DFT results

Compound; Space group; Case; Functional; Remark; Result
Pt₂YGe₂; P4/nmm; neutral germanium vacancy (5-fold site), calculated in a cell of 30 atoms; HSE06; -; density of states N(E) averaged over approximately EF ± 0.4 eV 0.417 states/eV per atom
Al₃Zn₉Mo₂; P3̄m1; -; PBEsol; -; density of states N(E) averaged over approximately EF ± 0.4 eV 0.272 states/eV per atom
zeta′-SnAu₅; -; -; PBEsol+SOC; -; density of states N(E) averaged over approximately EF ± 0.4 eV 0.291 states/eV per atom
Sn₄InPd₃Sr₂; P4̄m2; neutral tin vacancy (site 3 of 3), calculated in a cell of 30 atoms; PBEsol; -; density of states N(E) averaged over approximately EF ± 0.4 eV 0.484 states/eV per atom
Al₃Ni₄Hf; R3̄m; substitutional zinc impurity at the aluminum site (8-fold site), 1 of 12 replaced; PBEsol; -; density of states N(E) averaged over approximately EF ± 0.4 eV 0.526 states/eV per atom
PtPd2Ge4; R-3m; Ni substituting for Pt, 1 in 4; r2SCAN; -; density of states N(E) averaged over approximately EF ± 0.4 eV 0.359 states/eV per atom
A15 SnMo₃; -; substitutional zirconium impurity at the molybdenum site, 1 of 24 replaced; PBEsol; -; density of states N(E) averaged over approximately EF ± 0.4 eV 0.560 states/eV per atom
SnGa₂Y₄Ge₃; Cm; -; HSEsol; -; "density of states N(E) averaged over approximately EF ± 0.4 eV 0.388 states/eV per atom; ΔE_mix vs. Immm Y₂GaGe₂ and Immm Y₂GaSn₂ 18.77 meV per atom"
Ti₃Ta₅Si₈; Cm; -; HSE12s+SOC; -; "density of states N(E) averaged over approximately EF ± 0.4 eV 0.401 states/eV per atom; ΔE_mix vs. Pnma TiSi and Pnma TaSi -20.16 meV per atom"
Mg4TiIn; Amm2; -; vdW-DF; -; "density of states N(E) averaged over approximately EF ± 0.4 eV 0.785 states/eV per atom; spin polarization P close to the Fermi level 12.50 %; largest local magnetic moment (spin contribution) 1.332 μ_B"
GaRhZr; P6̄2m; substitutional scandium impurity at the zirconium site, 5.56% Sc-doped; HSEsol; doubtful: the cells may differ in a second way, such as a distortion that only some of them made, so their differences needn't come from the stated change; density of states N(E) averaged over approximately EF ± 0.4 eV 0.408 states/eV per atom
TaSi2; P3112; Ag substituting for Ta, 1 in 9; r2SCAN; -; density of states N(E) averaged over approximately EF ± 0.4 eV 0.290 states/eV per atom